* niobium diboride (NbB$_2$) (P6/mmm), platinum diffusing by the vacancy mechanism, Nb-site substitutional–vacancy pair, vacancy also on the Nb site: DFT-r2SCAN QTAIM charge of Pt in the ground-state configuration -0.44 e, magnetic moment of the platinum atom in the minimum-energy configuration 0 μB, relaxation volume Ω$_{rel}$ of the lowest-energy state -0.5 Å³, shortest Pt-B distance in the lowest-energy state 2.10 Å
* Pt interstitial in a-Al$_2$O$_3$, in the +3 charge state, mean over the most stable site of each cell: DFT-r2SCAN (remark: a learned potential made the glass) q$_{Bader}$(Pt) 1.17 e, total magnetic moment 1 μB
* single Pt impurity atom in fluorosilicate glass (FSG) (SiOF) with 7% F, in the -1 charge state, mean over the most stable site of each cell: DFT-r2SCAN (remark: the glass is a bond-switching model) q$_{Bader}$(Pt) -0.68 e, total magnetic moment 1 μB
* an extra Pt atom in amorphous TaC, relaxed from the largest voids, mean over sites: DFT-r2SCAN (remark: a learned potential made the glass) Bader charge of Pt at the transition state of the easiest hop -0.55 e, Bader volume of Pt at the transition state of the easiest hop 19.2 Å³, magnetic moment of Pt at the saddle point of the lowest-barrier hop 0 μB, first-neighbor distance of Pt at the saddle of the hop with the lowest activation energy 2.14 Å